Calculated properties

Task: estimate the HSE06@PBE result for a (010) slab of indium aluminum gallium sulfide InAlGa2S6 (Cm) (5.5 Å slab).
Answer: ionization energy 6.7 eV

Q: What does r2SCAN give for a neutral H interstitial defect (H_i) in hexagonal close-packed Y (36-atom supercell)?
A: The largest shift of a host atom is 0.147 Å.

Task: estimate the BLYP+D3 result for a neutral N-site vacancy (VN) (site 2 of 2) in phenacite-type Ge3N4 (28-site supercell, μ_Ge at the Ge-rich limit) (remark: doubtful: it includes the strain energy of another functional's geometry).
Answer: defect formation energy 2.5 eV

Q: What does PBE give for a neutral Nb vacancy in a sheet of NbS2 (36-atom cell, S-rich)?
A: The defect formation energy is 2.8 eV.

Q: What does PBEsol give for Cu replacing Zn (CuZn) in zinc chromium oxide ZnCr2O4 (I4_1/amd) (1 of 4 replaced)?
A: The lattice constant a is 5.901 Å, the lattice constant c is 8.090 Å, the mean distance from the doped site to its 4 nearest neighbours is 1.966 Å and the change in volume per atom is -0.599 %.

Task: estimate the PBEsol result for a (11-20) slab of manganese telluride MnTe (P6_3/mmc) (4.1 Å slab) (remark: not the ground state).
Answer: density of states within about 0.4 eV of the Fermi level 0.893 states/eV per atom, spin polarisation near the Fermi level 15.80 % and largest spin moment on one atom 3.855 μB

Task: estimate the PBEsol result for a BiNaSSe(11-20) slab (R3m) (4.1 Å slab).
Answer: electron affinity 2.7 eV

Q: What does PET-OMat-S (machine-learned potential) give for the Mn-Zn-Al compound Mn2ZnAl (P4/mmm)?
A: The shear modulus (Hill average) is 82.23 GPa, the Young's modulus (Hill average) is 194.8 GPa, the elastic constant C11 is 218.3 GPa, the elastic constant C12 is 39.82 GPa, the elastic constant C13 is 65.15 GPa and the elastic constant C33 is 155.0 GPa.